DFT results

tetragonal germanium dioxide, Al<sub>i</sub>, μ<sub>i</sub> = μ<sub>i</sub>(pure element) for every species | r2SCAN with HSE06 band edges (remark: a lower state may be missing; an unsure finite-size correction; not checked against measurements) | formation energy with Fermi level in mid gap -2.56 eV | most stable charge with Fermi level in mid gap 3 e
Si (space group Fd-3m), Fe on Si's site at the Frank partial of interstitial type, Burgers vector 1/3⟨111⟩, line along ⟨110⟩, fault plane (111), core structure: 5/7 ring, with every atom fourfold, one defect per 15.4 Å of line | HSE06 on r2SCAN geometries (remark: the same calculation in r2SCAN missed its lab check) | binding energy to the dislocation (positive if they attract, Fermi level 0.19 eV above the valence band) 1.62 eV | binding energy to the dislocation (positive if they attract, Fermi level 0.8 eV above the valence band) 1.22 eV
hexagonal gallium nitride | PBEsol (partly with r2SCAN force constants) + 3- and 4-phonon and isotope scattering (remark: not checked against measurements) | mean phonon scattering rate at 300 K (1 THz) 1.2 ns⁻¹ | mean phonon scattering rate at 300 K (1.5 THz) 2.4 ns⁻¹ | mean phonon scattering rate at 300 K (2 THz) 4.1 ns⁻¹ | mean phonon scattering rate at 300 K (3 THz) 13 ns⁻¹ | mean phonon scattering rate at 300 K (4 THz) 33 ns⁻¹ | mean phonon scattering rate at 300 K (6 THz) 29 ns⁻¹
w-AlN:Dy with Dy at 4.17% of cation sites, zero pressure, single Al<sub>46</sub>Dy<sub>2</sub>N<sub>48</sub> SQS realization, uniform (no nucleation or domain walls) switching through the layered hexagonal structure | DFT (LDA) (remark: not checked against measurements) | switching barrier 191.8 meV per formula unit | energy of the reversed state relative to the start, with the dopants left in place 0.0 meV per formula unit | spontaneous polarization (half the charge switched along c) 132.7 μC/cm²